First-principles data

HISS predicts that interstitial O in hexagonal La2O3 (space group P-3m1) (net spin 0 μB at charge +2 and 1 μB at charge +1, in a metastable form at charge +1) (remark: one charge is never the lowest (negative U); one vibration describes it poorly; such values missed their lab check) has an effective phonon energy (charge +2, along the +2/+1 configuration coordinate) of 71 meV and an effective phonon energy (charge +1, along the +2/+1 configuration coordinate) of 22 meV.

PBEsol ΔSCF on r2SCAN+rVV10 geometries gives a C atom (in CH3; bonded to 3 H, and to Al of the surface) of the adsorbed product of the step OMe* → O* + CH3* (earlier: OMe is adsorbed alone) on clean Al(111) (coverage 0.91 per nm²) (remark: its lab check passed, but had no case like this; the product may have lower forms) a core-level C 1s binding energy (from the Fermi level, calibrated to one measured line) of 283.44 eV.

r2SCAN predicts that a Ga atom (bonded to 4 O; 2.79 Å from the defect) at an O vacancy holding two H (charge +2; as one H on metal and a hydroxyl; the missing O was bonded to 3 Ga; nearest metals Ga at 1.8 Å, Ga at 2.3 Å, Ga at 2.7 Å, Ga at 3.0 Å and Ga at 3.0 Å) in a-In-Ga-O (cation ratio In:Ga = 1:2) (remark: such values missed their lab check; a learned potential made the glass) has a quadrupole coupling C_Q of ⁷¹Ga of -19.5 MHz and a field-gradient asymmetry η of 0.81.

LAK on r2SCAN geometries gives an O atom (bonded to 1 In, 1 Ga and 1 Zn; 3.20 Å from the defect) at an O vacancy (charge +2; the missing O was bonded to 2 Ga and 1 Zn; nearest metals Zn at 2.0 Å, Ga at 2.3 Å, Ga at 2.6 Å, In at 3.0 Å and Ga at 3.7 Å) in amorphous oxide with a metal composition of In:Ga:Zn = 1:4:1 (remark: such values missed their lab check; a learned potential made the glass; includes a lasting rearrangement of the glass) a quadrupole coupling C_Q of ¹⁷O of 5.15 MHz.

PBEsol on r2SCAN geometries predicts that Hf substituting for Ta in Ta₅N₆ (tantalum nitride) (space group P6₃/mcm) (the lowest of the inequivalent sites) (remark: not checked against measurements) has a solution energy (against bulk Hf and bulk Ta) of -1.71 eV.

harmonic transition-state theory on rev-vdW-DF2 gives the elementary step Al(CH₃CH(CH₂)CH₃)F* → Al(CH₃CH(CH₂)CH₃)* + F* on Al-terminated D0_23 ZrAl₃(110) (remark: this method missed its lab check on barriers) a log10 of the forward rate constant in s⁻¹ (200 °C) of 8.9, a log10 of the forward rate constant in s⁻¹ (300 °C) of 9.7, a log10 of the forward rate constant in s⁻¹ (400 °C) of 10.2 and a log10 of the backward rate constant in s⁻¹ (300 °C, per site at unit coverages) of 11.2.

PBEsol predicts that the band of the antisymmetric N-C stretch of CH3 bonded to N (mixed with the rock of CH3 bonded to N; one mode per cell) at the reacting site before the step SiMe3* → SiMe2* + Me* (earlier: SiMe3(NMe2) dissociates at its bond to NMe2) on clean Ru(0001) (1.0 nm² cell) (remark: not checked against measurements) has an infrared intensity (per cell, field normal to the surface) of 0.0 km/mol.

RPBE//rev-vdW-DF2 gives the elementary step Si₂H₆(ads) + Cl(ads) → SiH₃SiH₂(ads) + HCl(ads) on Si-terminated CoSi₂(111) at a precoverage of 9.0 Cl nm⁻² (1.12 nm² cell) (remark: not checked against measurements; the surface itself rearranges; the layer rearranges into a higher form than its reference, and a lower one may exist; an adsorbed state may be short-lived; may include a further rebuilding of the surface) a reaction energy (each species adsorbed separately) of 1.69 eV.

r2SCAN predicts that an O atom (bonded to 1 Ga and 3 Zn; 2.95 Å from the defect) at an O vacancy holding one H (charge -1; as H on metal; the missing O was bonded to 2 Ga and 1 Zn; nearest metals Ga at 1.5 Å, Ga at 1.6 Å, Zn at 2.0 Å, Ga at 3.5 Å and Zn at 3.5 Å) in amorphous oxide with a metal composition of In:Ga:Zn = 1:3:2 (remark: not checked against measurements; a learned potential made the glass; metals trap two of the electrons, and in HSE06 such forms are almost never as stable as charge +1; without the cell's charged background, about 0.2 eV higher per unit of positive charge; with the core hole its sign may differ) has an initial-state O 1s binding-energy shift (relative to its element's mean in the defect-free film) of -0.64 eV and an initial-state O 1s binding-energy shift (relative to the same atom without the defect) of -0.28 eV.

r2SCAN+rVV10 predicts that a loss peak (mostly the umbrella of CH3 bonded to C; the lower in wavenumber of 2 such) in the infrared difference spectrum (after less before, reacting groups only, field normal to the surface, 20 cm-1 line width) of the step Et* → CH2=CH2* + H* (earlier: Et is adsorbed alone) on bare Mo(110) (1.1 nm² cell) (remark: not checked against measurements; the product may have lower forms) has an infrared intensity lost (per cell, as that of one line of the same height) of 3.5 km/mol.

r2SCAN gives an O atom (bonded to 3 Ga at 1.85 to 1.93 Å) (the lower in coupling of 2 such) in amorphous Ga2O3 (defect-free, quenched sample 6) (remark: such values missed their lab check; a learned potential made the glass) a quadrupole coupling C_Q of ¹⁷O of 4.57 MHz and a field-gradient asymmetry η of 0.39.

r2SCAN-D4//ωB97X-D3(BJ) predicts that the gas-phase abstraction NbH3Cp2 + Cl → NbH2Cp2 + HCl (remark: the same calculation in ωB97M-V missed its lab check on transition metals' reaction enthalpies) has a reaction enthalpy at 298 K of -174.9 kJ/mol.

HISS gives In replacing Hf near the interface of an amorphous HfO₂ layer on amorphous InGaZnO₄ (2.1 Å into the amorphous HfO2 from interface 1, at a site bonded to 7 O) (remark: one site in one model; involves a charge at which the stack's own anions bond to each other; the same calculation in HSE06 missed its lab check) a transition level above valence band of amorphous InGaZnO4 (+1/-1) of 2.15 eV.

DD-PBE0 predicts that interstitial H in amorphous In-Hf-Zn oxide (In:Hf:Zn = 3:1:2) (mean over sites) (remark: a learned potential made the glass; not checked against measurements; some of its traps are shallow in r2SCAN, and may ionise in a larger cell) has a transition level below conduction band (+1/-1) of -0.11 eV and a transition level below conduction band (+1/-1, after any downhill hop at each charge) of -0.11 eV.

LAK on r2SCAN geometries predicts that a Zn atom (with a share of the trapped electrons; neighbours O at 1.96 and 2.01 Å; nearest metal Zn at 2.45 Å; 1.54 Å from the defect) at an O vacancy with one H 3.9 Å away (charge -1; as H on metal; the missing O was bonded to 1 Ga and 3 Zn; the metals nearest to the vacant site are Zn at 1.5 Å, Zn at 1.6 Å, Zn at 1.8 Å, Zn at 2.0 Å and Zn at 3.3 Å) in a-Ga-Zn-O (cation ratio Ga:Zn = 1:2) (remark: such values missed their lab check; a learned potential made the glass; metals trap two of the electrons, and in HSE06 such forms are almost never as stable as charge +1) has a quadrupole coupling C_Q of ⁶⁷Zn of 44.7 MHz and a field-gradient asymmetry η of 0.28.

detailed balance with unit sticking on optB88-vdW//rev-vdW-DF2 gives Ni(Me-amd)2 adsorbed on Ni/Si-terminated NiSi(010) (axes b < a < c) (Me-amd: N,N'-dimethylacetamidinate) (remark: the same calculation in rev-vdW-DF2 missed its lab check on binding energies; the surface itself rearranges; some starts fell apart, so it may be short-lived) a log10 of the desorption rate constant in s⁻¹ (200 °C) of -28.9, a log10 of the desorption rate constant in s⁻¹ (300 °C) of -20.1 and a log10 of the desorption rate constant in s⁻¹ (400 °C) of -13.9.

DD-r2SCAN predicts that C substituting for O complexed with Si substituting for Hf in monoclinic HfO₂ (on the O site with 4 Hf neighbours at a mean 2.20 Å, net spin 1 μB at charge -1 and 0 μB at charge -2) (remark: one charge is never the lowest (negative U)) has a transition level above valence band (-1/-2) of 3.93 eV and a transition level below conduction band (-1/-2) of 2.65 eV.

PBEsol on HSE06 geometries predicts that Sn substituting for Ga complexed with a Zn antisite on the Ga site in InGaZnO₄ (indium gallium zinc oxide) (space group P2/m) (Ga and Zn ordered in rows, charge +1, spin 1/2, about C1 symmetry, nucleus: O with 1 Ga at 1.94 Å and 2 Zn at 2.06 to 2.11 Å, with the most spin) has an isotropic ¹⁷O hyperfine coupling a of -19.2 MHz, an axial ¹⁷O hyperfine coupling b (A∥ = a + 2b) of -59.3 MHz, a quadrupole coupling eQVzz/h of ¹⁷O of -3.41 MHz and a net spin on the atom (in its Voronoi cell) of 0.397 electrons.

rev-vdW-DF2 on r2SCAN+rVV10 geometries predicts that one S atom on free-standing monolayer 1H-MoS2 with two S vacancies, one in each face and as close as they can be (at the transition state for passing through) (remark: bonds of the sheet break open; changing places with one of the sheet's atoms may be far easier) has a net spin moment of 2 μB.

r2SCAN ΔSCF on r2SCAN+rVV10 geometries gives a C atom (bonded to 3 C and Hf; one of 2 alike) of intact adsorbed Hf(MeCp)2Me(OMe) on hydroxyl-covered monoclinic ZrO₂(1̄11) with a bridging OH density of 4.5 × 10¹⁴ cm⁻² (coverage 0.75 per nm²) (remark: not checked against measurements) a core-level C 1s binding-energy shift (relative to C bonded to 3 C and Hf in gaseous Hf(MeCp)2Me(OMe)) of -0.64 eV, an initial-state part of the C 1s shift (relative to C bonded to 3 C and Hf in gaseous Hf(MeCp)2Me(OMe)) of 0.34 eV and a final-state (screening) part of the C 1s shift (relative to C bonded to 3 C and Hf in gaseous Hf(MeCp)2Me(OMe)) of -0.98 eV.

HISS gives interstitial H near the SiO₂/4H-SiC interfaces on both polar faces (model 3) (2.4 Å into the amorphous SiO2 from interface 2, the C face, (000-1), of 4H-SiC against SiO2, bonded to 1 O at charge +1, bonded to 1 O at charge -1, Fermi level at the VBM of 4H-SiC, against H2 molecules) (remark: one site in one model; includes a wider rearrangement of the stack; its rebonding leaves an atom further out short of a bond; involves a charge that breaks a bond of the interface's own; the H stays a proton, with its electrons on the stack's own atoms; not checked against measurements) a formation energy (charge 0) of 0.09 eV and a formation energy (charge -1) of 2.46 eV.

r2SCAN+rVV10 gives bismuth cluster containing 4 atoms, supported on silver(111) (lowest form found, unreacted with the surface) (remark: this method missed its lab check) a binding energy per atom against isolated adatoms (positive if bound) of 0.45 eV, an energy to detach one atom as an isolated adatom of 0.52 eV, a binding energy per atom against free atoms (positive if bound) of 2.89 eV and an energy to split into adsorbed clusters of 2 and 2 atoms of 0.95 eV.

B3LYP-D4/C-PCM predicts that TS2 for cleavage of the Sn–O bond of the SnO₂ model cluster SnF₃-OSn(OH)₃ by HCl in water (3 further explicit waters, etchant at 1 mol/L, its parts already together, a path on which the metal first binds the new group; at this point: Sn-O breaks) has a Sn-O distance (bond to the leaving group) of 3.399 Å and a magnitude of the imaginary frequency of 62 cm-1.

PBEsol on r2SCAN geometries gives Ge substituting for Ti in Ru-Ti compound RuTi (space group Pm3̄m) (remark: not checked against measurements) a solution energy (against bulk Ge and bulk Ti) of 0.27 eV.